HSE06 run on HgZn5Se3Te3 (space group Cm), neutral Se vacancy (next to 2 Hg and 2 Zn), 36-atom cell, from the pure elements (remark: doubtful: it includes the strain energy of another functional's geometry) finished: energy of formation = 2.00 eV